First-principles data

Σ11(113)[1-10] STGB in bcc Ta by r2SCAN → radius of the largest interstitial hole, to the nearest nucleus 2.19 Å
CuAu-type In0.5Ga0.5As, substitutional Sb impurity at the Ga site, In and Ga in alternate (001) planes (the real alloy is mostly random), charge +2, atom: In with 4 As at 2.61 to 2.67 Å, 4.2 Å from the defect by r2SCAN ΔSCF (remark: such values missed their lab check, which had only other elements; one k-point can split like atoms by about 0.3 eV) → core-level In 3d binding-energy shift (relative to the perfect crystal) 0.48 eV, initial-state part of the In 3d shift (relative to the perfect crystal) 0.49 eV, final-state (screening) part of the In 3d shift (relative to the perfect crystal) -0.01 eV
Ru-Al compound RuAl in Pm-3m, #221, [100] tensile test at a constant confining pressure of 8 GPa, other stresses relaxed, stress and strain measured from the hydrostatically compressed state by r2SCAN → lowest phonon frequency (over a small supercell's wavevectors without the translations, negative if imaginary, at 15% tensile strain) 2.33 THz
antipolar o-HfO2 (Pbca) doped with 3.12 cat.% Y and with F on 1.56% of the anion sites, fully relaxed, single Hf31YO63F SQS by r2SCAN+rVV10 (remark: not checked against measurements) → shortest edge of the pseudocubic cell 5.002 Å, middle edge of the pseudocubic cell 5.061 Å, longest edge of the pseudocubic cell 5.227 Å
V_O defect in amorphous Ga-Zn oxide, Ga/Zn = 5/1, EF at the CBM, referenced to ½O2 by r2SCAN (remark: a learned potential made the glass; not checked against measurements) → standard deviation over samples of the lowest formation energy plus long-range migration barrier (charge +2) 0.23 eV
InGaZnO4 (amorphous, quench rate = 3 K/ps), O atom (bonded to 2 Ga and 2 Zn; 3.39 Å from the defect) at interstitial H (charge -1; as a hydroxyl; nearest metals Ga at 2.4 Å, Zn at 2.5 Å, Zn at 2.6 Å, In at 2.7 Å and In at 2.8 Å) by HSE06 on r2SCAN geometries (remark: such values missed their lab check; a learned potential made the glass; metals trap two of the electrons, and in HSE06 such forms are almost never as stable as charge +1; includes a lasting rearrangement of the glass) → quadrupole coupling C_Q of ¹⁷O 2.64 MHz
gas-phase ion-pair formation e⁻ + GaBr3(thf) → GaBr2(thf)⁺ + Br⁻ + e⁻, thf: tetrahydrofuran by r2SCAN-D4//ωB97X-D3(BJ) (remark: not checked against measurements) → thermochemical threshold energy at 0 K 6.76 eV
hydrogen-terminated 4H-SiC(0001) with one Si-H bond per top-layer Si atom, etch step (*C)2SiF2 + HF(g) → (*C)SiF3 + *CH (HF breaking the Si-C back bond; once the site has reacted with 1 HF), periodic slab with a lateral area of 0.98 nm² by HSE06-D3(BJ)//r2SCAN+rVV10 (remark: not checked against measurements; on the hexagonally stacked one of this polytype's two terraces) → adsorption energy before reaction (negative if bound) -0.19 eV
C11b MoSi2 with Si substituted on Mo sites at the (114)[1-10] symmetric tilt grain boundary, 1 antisite/0.81 nm² by r2SCAN (remark: not checked against measurements; the host has moments that may be an artifact; the fracture surfaces are metastable) → Rice-Wang change in the work of separation per antisite atom (negative if embrittling) (antisite atom left where the cleavage finds it) -3.49 eV, change in the work of separation per area (antisite atom left where the cleavage finds it) -0.69 J/m², free-surface segregation energy from a substitutional site in bulk MoSi2 (negative if bound) (antisite atom left where the cleavage finds it) -6.27 eV
amorphous In-Zn oxide (In:Zn = 1:3), O atom (bonded to 3 In and 1 Zn; 3.65 Å from the defect) at an O vacancy (charge 0; the missing O was bonded to 1 In and 3 Zn; nearest metals Zn at 1.8 Å, Zn at 1.8 Å, Zn at 1.8 Å, In at 2.2 Å and Zn at 3.1 Å) by r2SCAN (remark: not checked against measurements; a learned potential made the glass; includes a lasting rearrangement of the glass; with the core hole its sign may differ) → initial-state O 1s binding-energy shift (relative to its element's mean in the defect-free film) -0.43 eV, initial-state O 1s binding-energy shift (relative to the same atom without the defect) -0.07 eV
W in place of Hf at the 180° domain wall on (100) in polar orthorhombic (Pca21) Hf0.5Zr0.5O2, with the tetragonal pattern reversed and the polar layers in register, cations ordered in planes that alternate along c, charge +2, defect at (0, 0, 0) of the non-polar parent's cell, one defect per 51 Å² of wall, wall moving with oxygen crossing the cation plane by HSE06 on r2SCAN+rVV10 geometries (remark: not checked against measurements; uncorrected for its images' field, which can attract the wall) → barrier for the wall to step through the defect (easier direction) 0.222 eV, barrier for the wall to step through the defect (harder direction) 0.308 eV, highest overall climb for the wall to pass the defect (easier direction) 0.286 eV, highest overall climb for the wall to pass the defect (harder direction) 0.308 eV
bare Ru(0001), reaction AlMe3 → C3H8Al* + H* (by C-H scission; AlMe3 = trimethylaluminium), 1.01 nm² cell by rev-vdW-DF2//r2SCAN+rVV10 (remark: r2SCAN+rVV10 missed its lab check on barriers; a lower path may exist) → activation barrier (from the adsorbed state) 0.52 eV, transition-state energy (relative to the separated reactants) -1.29 eV
amorphous In-Zn-O with In:Zn = 1:1, O atom (neighbours Zn at 2.01 Å (which has 4 O), Zn at 2.05 Å (4 O), In at 2.18 Å (6 O), In at 2.19 Å (6 O)), no defects, quench #1, broadening = 1 eV, energy calibrated to expt. ZnO peak by LAK with a full core hole on r2SCAN geometries (remark: not checked against measurements; a learned potential made the glass) → peak cross-section of the O K-edge absorption (1st of 2 peaks) 0.93 Mb, peak cross-section of the O K-edge absorption (2nd of 2 peaks) 1.00 Mb
diamond cubic Si, Li at an interstitial site, charge state +1 by PBEsol → distance from Li to Si (the 4 nearest Si) 2.44 Å, stretching force constant between Li and Si (the 4 nearest Si) 2.6 eV/Å², distance from Li to Si (the 5th to 10th nearest Si) 2.73 Å, stretching force constant between Li and Si (the 5th to 10th nearest Si) 0.9 eV/Å²
beta-Si3N4, H at an interstitial site adjacent to a substitutional C impurity at the N site, charge -1, spin 1/2, on the N site with 3 Si at a mean 1.74 Å, about Cs symmetry, nucleus: Si with 4 N at 1.73 to 1.84 Å, with the most spin, mean of 2 alike by DD-PBE0 on HSE06 geometries (remark: this charge is never the stable one; the isotropic part lacks core polarization) → isotropic ²⁹Si hyperfine coupling a -50.5 MHz, axial ²⁹Si hyperfine coupling b (A∥ = a + 2b) -20.6 MHz
gas-phase dissociative ionization e⁻ + SeH(OEt) → SeH⁺ + OEt + 2 e⁻ by r2SCAN-D4//ωB97X-D3(BJ) (remark: not checked against measurements; a structure keeps a stray imaginary mode) → thermochemical threshold energy at 0 K 11.78 eV